* H|Si5|H at +2.1% strain with 25×10¹² holes per cm²: VASP (PBE, rigid bands) Stark shift of the gap -53 meV